Computed values

- β-Si3N4(0001) with NH2 and NH coverages of 6.0 and 6.0 nm⁻², band of the scissor of NH2 bonded to Hf (one mode per cell) at the reacting site before the step N-Hf(NH2)(NEtMe)2* + NH3 → N-Hf(NH2)2(NEtMe)* + HNEtMe (earlier: Hf(NEtMe)4 binds at N-H and loses NEtMe as HNEtMe, then NH3 replaces the grafted group's NEtMe with NH2, releasing HNEtMe), 1.5 nm² cell: DFT-PBEsol (remark: such values missed their lab check in r2SCAN+rVV10) harmonic wavenumber 1478 cm-1
- dissociation of adsorbed CH2OH into CHOH* and H* on Al-terminated Ni2Al3(10-11): r2SCAN+rVV10//rev-vdW-DF2 (remark: not checked against measurements) reaction energy (each species adsorbed separately) 0.54 eV
- a bilayer of α-In2Se3-type In2S3 (fourfold side up) on α-In2Se3-type In2S3 (fourfold side down) sliding from AbBcA BaCcB to AbBcA CbAaC stacking, at -2% biaxial strain, sites lettered from the bottom, anions in capitals: optB86b-vdW (remark: the same calculation in r2SCAN+rVV10 missed its lab check; a layer's own planes slip at some shifts, so it may keep its form only by symmetry) width of a shear domain wall (Frenkel-Kontorova model) 3.46 nm
- amorphous gallium-zinc oxide (5:1 Ga:Zn), O atom (bonded to 3 Ga at 1.82 to 2.07 Å), defect-free, quenched sample 4: r2SCAN with semicore states (remark: such values missed their lab check; a learned potential made the glass) quadrupole coupling C_Q of ¹⁷O 5.76 MHz
- substitutional Re on the Cu site in amorphous Cu50Ta50, mean over sites: DFT-r2SCAN (remark: not checked against measurements; a learned potential made the glass; only 2 sites gave a value) substitution energy (against bulk Re and bulk Cu) -0.13 eV
- a-InGaZnO (In:Ga:Zn = 1:4:1), O atom (bonded to 3 Ga; 3.98 Å from the defect) at an O vacancy (charge +2; the missing O was bonded to 1 In and 2 Ga; nearest metals In at 1.8 Å, Ga at 2.2 Å, Ga at 2.5 Å, In at 3.2 Å and Ga at 3.5 Å): DFT-r2SCAN (remark: not checked against measurements; a learned potential made the glass; includes a lasting rearrangement of the glass; without the cell's charged background, about 0.2 eV higher per unit of positive charge; with the core hole its sign may differ) initial-state O 1s binding-energy shift (relative to its element's mean in the defect-free film) -0.03 eV, initial-state O 1s binding-energy shift (relative to the same atom without the defect) 0.20 eV
- pentamolybdenum trisilicide (Mo5Si3) (I4/mcm), one extra Mo atom, having taken the site of one Si, which it pushed off: r2SCAN + defect scattering theory (remark: not checked against measurements; less reliable, as a host atom has left its site) residual resistivity in the dilute limit (averaged over directions) 113 μΩ cm per at.%, residual resistivity in the dilute limit (along a) 104 μΩ cm per at.%, residual resistivity in the dilute limit (along c) 132 μΩ cm per at.%
- gallium vacancy near the interface of Al2SiO5 with the (0001) surface of GaN, 4.1 Å into the GaN from interface 2, the N face, (000-1), of GaN against Al2SiO5, at a site bonded to 4 N, Fermi level at the VBM of GaN, against α-Ga: DFT-r2SCAN (remark: one site in one model; the defect moves or rebonds away from this site; not converged with the cell's size; not checked against measurements) formation energy (charge +3) 6.31 eV, formation energy (charge +2) 6.74 eV
- amorphous In-Ga-Zn oxide (In:Ga:Zn = 1:3:6), O atom (bonded to 1 Ga and 2 Zn; 3.14 Å from the defect) at an O vacancy holding one H (charge +1; as H on metal; the missing O was bonded to 1 Ga and 3 Zn; nearest metals Ga at 1.8 Å, Zn at 2.0 Å, Zn at 2.3 Å, Zn at 2.8 Å and Ga at 3.4 Å): DFT-r2SCAN (remark: not checked against measurements; a learned potential made the glass; without the cell's charged background, about 0.2 eV higher per unit of positive charge; with the core hole its sign may differ) initial-state O 1s binding-energy shift (relative to its element's mean in the defect-free film) 0.30 eV, initial-state O 1s binding-energy shift (relative to the same atom without the defect) 0.10 eV
- bare Co(0001), C atom (bonded to 3 H and C) of intact adsorbed BuSH, coverage 1.19 per nm²: PBEsol ΔSCF on r2SCAN+rVV10 geometries (remark: its lab check passed, but had no case like this; at best metastable, as a reacted form is lower; the hole is probably overscreened in this small cell) core-level C 1s binding energy (from the Fermi level, calibrated to one measured line) 284.81 eV
- amorphous HfO2 with 6.7 OH per nm², Cl atom (in Cl5W; bonded to W; Cl-W 2.34 Å) of reacted WCl6 (split into Cl5W (on Hf and O) and Cl (on Hf)), coverage 0.84 per nm²: r2SCAN ΔSCF on r2SCAN+rVV10 geometries (remark: not checked against measurements; one small patch, and a learned potential made the glass; other products may be lower) initial-state part of the Cl 2p3/2 shift (relative to Cl bonded to W in gaseous WCl6) -1.61 eV
- noncrystalline SiO2 with a mixed termination of Me3SiO (2.1 per nm²) and OH (2.1 per nm²), etch step (*O)3Si(OH) + HF(g) + NH3(g) → (*O)3SiF + H2O(g) + NH3(g) (HF replacing OH, with NH3 as the proton's relay), at the Si that starts bonded to O at 1.60, O at 1.61, O at 1.62 and O at 1.65 Å, whose 1.62 Å bond breaks, 1.45 nm² cell: r2SCAN+rVV10 (remark: this method missed its lab check on barriers; a proton is already shared or passed in the adsorbed state; one patch of a glass that a learned potential made; one site of one small amorphous model) activation barrier (from the adsorbed state) 1.00 eV, overall barrier (largest rise from any state to a later one, desorption included) 1.41 eV
- substitutional B on the Mo site in amorphous Mo2C, mean over sites: RPBE on r2SCAN geometries (remark: not checked against measurements; a learned potential made the glass; sites were chosen for an easy hop of the host's atom) barrier to hop into a neighbouring Mo vacancy 1.14 eV
- isolated slab with 6 metal-atom layers built from bulk P21/c Hf0.5Zr0.5O2 in the (-111) orientation, Hf and Zr in alternate planes, bare, doped with 1 Ba for Hf and 1 O vacancy per 44 Å² cell, dopants in the middle layers: one-shot HSE06 on r2SCAN+rVV10 orbitals and geometries (remark: not checked against measurements) solution energy (taking up rock-salt BaO and giving off monoclinic HfO2) 1.979 eV per Ba
- a-InGaZnO (In:Ga:Zn = 1:1:4), O atom (bonded to 1 In and 4 Zn; 3.12 Å from the defect) at an O vacancy with one H 3.8 Å away (charge -1; as H on metal; the missing O was bonded to 1 In, 1 Ga and 2 Zn; the metals nearest to the vacant site are Zn at 1.6 Å, In at 1.6 Å, Zn at 2.1 Å, Zn at 2.4 Å and Ga at 2.9 Å): HSE06 on r2SCAN geometries (remark: such values missed their lab check; a learned potential made the glass; it may ionize in a larger cell; metals trap two of the electrons, and in HSE06 such forms are almost never as stable as charge +1) quadrupole coupling C_Q of ¹⁷O -2.52 MHz
- pristine Rh(111) surface, reaction RuO4 → RuO3* + O* (dissociative adsorption), 0.99 nm² cell: r2SCAN+rVV10 (remark: not checked against measurements; r2SCAN+rVV10's magnetism here may be an artefact) adsorption energy before reaction (negative if bound) -3.52 eV, reaction energy (from the separated reactants to the product) -3.95 eV, reaction energy (from the separated reactants to the product, at the best site found) -4.33 eV